Calculated properties

Formula & Symmetry & Functional & Electronic density of states N(E$_{F}$) with SO coupling [per eV per atom] \\
\hline
Ni$_{3}$Pt$_{4}$Sb & I4/mmm & r2SCAN & 0.84 \\